HSE06 (partly with r2SCAN force constants) + T-matrix and Boltzmann transport run on β-silicon nitride, Ir_Si, +1 charge state, 1 × 10²⁰ defects per cm³, excluding scattering by free carriers, isotropic average (remark: the same calculation in r2SCAN missed its lab check on dopants that give free carriers; the defect's scattering is probably a little low; this method makes the pure crystal's conductivity far too high) finished: defect contribution to the thermal resistivity at 300 K = 14 m K/kW
RPBE//rev-vdW-DF2 run on the reaction Ta(HN(CH3)2)(N(CH3)2)4(NH2)* → Ta(N(CH3)2)4(NH2)* + HN(CH3)2* on N-terminated ε-TaN(10-11) finished: forward barrier Ea,fwd, referenced to the adsorbed reactant = 0.12 eV
PBEsol with spin-orbit coupling run on monolayer AlGaSeTe2 in the α-In2Se3 structure (bottom to top: Te-Al-Se-Ga-Te), reversed polarity (4-fold metal at top), cell clamped to the polar one (4-fold metal at bottom) (remark: not checked against measurements; the polar form is unstable) finished: absolute Γ-point VBM position (referenced to the vacuum above) = -4.041 eV, energy of the conduction band bottom at M with the top-side vacuum level set to zero = -3.579 eV
DFT-HSE06 run on HZO in Pc, C_O-La_Zr pair, polar orthorhombic phase, Hf and Zr in alternate (001) planes, charge 0, spin 1/2, on the O site with 1 Hf and 2 Zr at a mean 2.11 Å, about C1 symmetry, nucleus: C with 1 O at 1.44 Å, 1 Hf at 2.16 Å, 2 Zr at 2.18 to 2.88 Å and 1 La at 2.53 Å, part of the defect and with the most spin finished: smallest-magnitude principal value of the ¹³C hyperfine tensor = -1.72 MHz, A(¹³C) principal value (second largest in magnitude) = 4.26 MHz, ¹³C hyperfine tensor eigenvalue with the largest absolute value = 188 MHz, core-polarization correction to the ¹³C Fermi-contact hyperfine coupling = -71.3 MHz
rev-vdW-DF2 run on the reaction CHCHCCHCHCC* → CHCHCCHCH* + C2* on Al-terminated NiAl(100) finished: carbon–carbon distance in the transition structure (bond being broken) = 2.10 angstrom, magnitude of the imaginary vibrational wavenumber at the saddle point, slab kept rigid = 381 cm-1, net QTAIM charge on the adsorbate in the transition state = -4.67 e, zero-point energy correction to the forward activation energy = -0.06 eV
DFT-r2SCAN run on wurtzite gallium nitride, Si_Ga-V_Ga pair, charge 0, C1 symmetry, local vibrational mode: the 7th highest of 7, in a phonon gap (remark: the ground state's spin is unsure) finished: tilt of the defect Si atom's oscillation direction away from the c-axis = 21 degrees
r2SCAN + T-matrix and Boltzmann transport run on 3C-silicon carbide, Co_i, 1 × 10^20 defects per cm^3, each with charge +1 and 2 unpaired electrons, no phonon scattering by free carriers (remark: this method missed its lab check on dopants that give free carriers; the defect's scattering is probably a little low; leaves out scattering by the defect's spin or reorientation; may not be converged in the phonon mesh) finished: LTC at 300 K with a 20 nm boundary MFP = 28.8 W/(m K), LTC at 300 K with a 100 nm boundary MFP = 60.0 W/(m K), LTC at 300 K with a 1000 nm boundary MFP = 94.2 W/(m K)
HSE06 ΔSCF on r2SCAN+rVV10 geometries run on pristine (001) facet of m-HfO2, surface Hf atom (bonded to 5 O, and to C of the adsorbate; 0.8 Å below the adsorbate-free surface's top heavy atom) beside intact adsorbed SiMe4, θ = 0.95 nm⁻² (remark: its lab check passed, but had no case like this; the surface is metastable, as it has a lower form; its calibration, in a metal, may not carry over; less sure for a transition metal in a compound) finished: Hf 4f7/2 binding energy (referenced to the vacuum level of the adsorbate-free surface, calibrated to one measured line) = 22.25 eV
CCSD(T)//ωB97X-D3(BJ) run on the gas-phase dissociative electron attachment e⁻ + AlBr3(PMe3) → AlBr2(PMe3)⁻ + Br (remark: not checked against measurements) finished: Eth (thermochemical, 0 K) = 2.95 eV
ωB97M-V//r2SCAN+rVV10 run on NiCl2(10-14) with one added NiCl2 unit, reaction Ni* + 2 Cl* + HNMe2(g) → NiCl(NMe2)(g) + HCl(g) at the added Ni atom (originally bonded to 4 Cl), 1.44 nm^2 surface supercell (remark: r2SCAN+rVV10 missed its lab check on which materials etch) finished: energy of the overall reaction per atom removed = 2.33 eV
HISS run on rock-salt magnesium oxide, Hg_Mg, net magnetization 1 μB (q = +1), 0 μB (q = 0) (remark: this method missed its lab check) finished: (+/0) level relative to the valence band maximum = 1.43 eV, donor ionization energy (+/0) = 6.38 eV
HSE06 ΔSCF on r2SCAN geometries run on a-GaZnO (Ga:Zn = 5:1), Ga atom (neighbours O at 1.81, 1.82 and 1.84 Å; H at 1.59 Å; nearest metal Ga at 3.04 Å; 1.59 Å from the defect) at an O vacancy holding two H (charge 0; as two H on metals; the missing O was bonded to 3 Ga; nearest metals Ga at 1.7 Å, Ga at 1.9 Å, Ga at 2.0 Å, Ga at 3.2 Å and Zn at 3.2 Å) (remark: not checked against measurements; a learned potential made the glass; includes a lasting rearrangement of the glass) finished: ΔBE(Ga 2p) relative to the Ga mean in the defect-free film = 0.19 eV
r2SCAN ΔSCF run on carbon in Fd-3m, Ir_C, charge +1, atom: C with 4 C at 1.51 to 1.56 Å and 1 Ir at 2.59 Å, 2.6 Å from the defect (remark: such values missed their lab check; one k-point can split like atoms by about 0.3 eV) finished: C 1s core-electron binding energy shift (ΔCEBE) relative to the pristine lattice = 0.83 eV, initial-state contribution to the C 1s core-level shift relative to the perfect crystal = 0.91 eV, screening contribution to the C 1s binding-energy shift with respect to the pristine crystal = -0.08 eV
DFT-r2SCAN run on ruthenium in P6_3/mmc, H_i-O_i defect pair, pair at 2.44 Å in a cell of 96 lattice sites, bridged by 2 host atoms, 6 Ru in the first shell of H, 4 in that of O finished: change in relaxation volume upon pair formation = -0.1 Å³, largest shift in position of any host atom = 0.39 angstrom, partial charge on hydrogen from Bader analysis = -0.21 e, closest H-Ru contact = 1.89 angstrom, partial charge on oxygen from Bader analysis = -0.96 e, closest O-Ru contact = 1.87 angstrom
r2SCAN with HSE06 band edges run on GaAl3P4 in P-43m, Mg_i, chemically ordered alloy, elemental reservoirs (Δμi = 0 for all species) (remark: a lower state may be missing; not checked against measurements) finished: energy of defect formation with the Fermi level at the gap centre = 1.18 eV, equilibrium charge state for a mid-gap Fermi level = 2 e
DFT-r2SCAN run on BeO in P63mc, cleavage on the (0001) plane, wurtzite structure, cut between atomic planes 1.65 Å apart, with Be outermost on one side and O on the other (remark: may depend on the slab's thickness) finished: largest site magnetic moment with the two halves moved rigidly far apart = 0.37 Bohr magnetons
LAK on r2SCAN geometries run on a-InZnO (In:Zn = 2:1), O atom (bonded to 4 In; 3.59 Å from the defect) at interstitial H (charge -1; as H on metal; nearest metals Zn at 1.7 Å, In at 2.1 Å, In at 2.2 Å, In at 3.0 Å and In at 3.0 Å) (remark: such values missed their lab check; a learned potential made the glass; usually not the lowest form at this charge) finished: C_Q(¹⁷O) = -2.59 MHz
DFT-HSE06 run on substitutional C on an O site with added H near the amorphous Al2O3/amorphous InGa3Zn2O8 interface, d_int = 1.0 Å (in a-InGa3Zn2O8, from interface #1) (remark: one site in one model; a metastable level; the glass itself may hold the carrier; the passivant doesn't stay bonded at the defect; includes a wider rearrangement of the stack; its depth differs with its charge; this method missed its lab check) finished: trap energy ET − EV for the +2/+1 transition, with respect to the a-InGa3Zn2O8 valence band = 2.81 eV
HSE06 + one-dimensional multiphonon theory run on wurtzite AlN in P63mc, Hf on Al's site next to a vacancy of N, net spin 1 μB at charge +3 and 0 μB at charge +2 (remark: the pair isn't bound at some charges; the repulsion is overstated; such values missed their lab check badly, and real capture can be far faster) finished: direct NMP hole capture cross section, 300 K, charge state +2 = 5.7e-22 cm², direct NMP hole capture cross section, 150 K, charge state +2 = 5.3e-24 cm², direct NMP hole capture cross section, 450 K, charge state +2 = 5.3e-21 cm², hole capture coefficient Cp at 300 K by direct multiphonon capture, initial charge state +2 = 5.3e-15 cm³/s, activation energy of the hole capture cross section near 300 K for charge state +2 = 0.16 eV
HSE06-D3(BJ)//r2SCAN+rVV10 with a CCSD(T) cluster correction run on α-cristobalite SiO2(101) with 4.9 single silanols per nm², etch step (*O)SiCl3 + HCl(g) → *OH + SiCl4(g) (HCl breaking the last Si-O back bond; once the site has reacted with 2 HCl), 1.63 nm² cell (remark: not checked against measurements) finished: binding energy of the reactant to the surface (negative if bound) = -0.49 eV, ΔE_rxn with reactants and products at infinite separation = 0.64 eV, E(adsorbed products) − E(separated reactants) = 0.21 eV, desorption energy of the gas-phase product = 0.44 eV
harmonic transition-state theory on r2SCAN+rVV10//rev-vdW-DF2 run on surface step BH3* + F* → BH2* + HF* on an Ir(211) slab carrying 12.8 preadsorbed F atoms per nm², cell cross-section 1.09 nm^2 (remark: the same calculation in rev-vdW-DF2 missed its lab check on clean surfaces' barriers; the layer rearranges into a higher form than its reference, and a lower one may exist) finished: log10 of the forward reaction rate per site in s⁻¹ at unit coverages and 200 °C = 11.3, log10 of the forward reaction rate per site in s⁻¹ at unit coverages and 300 °C = 11.7, log10 of the forward reaction rate per site in s⁻¹ at unit coverages and 400 °C = 11.9
PBEsol on HSE06 geometries run on diamond cubic Si in Fd-3m, Te on Si's site next to Zn on Si's site, charge +1, spin 1/2, about Cs symmetry, nucleus: Si with 4 Si at 2.36 to 2.37 Å, 2.36 Å from the atom with the most spin, mean of 2 alike (remark: probably depends on the cell's size; the isotropic part lacks core polarization) finished: ²⁹Si isotropic hf coupling (Axx + Ayy + Azz)/3 = -3.37 MHz, silicon-29 dipolar hyperfine coupling constant (A∥ − A_iso)/2 = -3.57 MHz
optB86b-vdW run on a bilayer of PtSSe (Se-Pt-S from the bottom) on HfS2 in AbC BaC stacking, sites lettered from the bottom, anions in capitals, strained to a common lattice (remark: not checked against measurements; sensitive to the choice of valence shells) finished: relative energy ΔE (reference: AbC AcB stacking) = 17.05 meV per unit cell, vdW gap d_vdW (atomic plane to atomic plane) = 3.107 angstrom
HSE06 (relaxed in HSE06) + transition-state theory with r2SCAN prefactors run on oxygen vacancy in amorphous indium–gallium–zinc oxide (In:Ga:Zn atomic ratio 1:3:6), 154-atom model no. 6 (remark: a learned potential made the glass; not checked against measurements; corrected for the glass's own relaxation) finished: log10 of the defect diffusion coefficient in cm²/s for charge state +2 at 100 °C = -21.4